First-principles data

Crystal; Space group; Case; Theory; d_min(Ce–N), q = +1 [Å]; Ce off-site displacement, q = +1 [Å]; d_min(Ce–N), q = 0 [Å]; Ce off-site displacement, q = 0 [Å]; d_min(Ce–N), q = -1 [Å]; Ce off-site displacement, q = -1 [Å]
GaAl₇N₈ (gallium aluminum nitride); Cm, monoclinic; cerium-on-aluminum substitution (Ce(Al)), an ordered alloy, on the 4b site with 4 N neighbours at a mean 1.89 Å; r2SCAN; 2.16; 0.05; 2.22; 0.02; 2.26; 0.03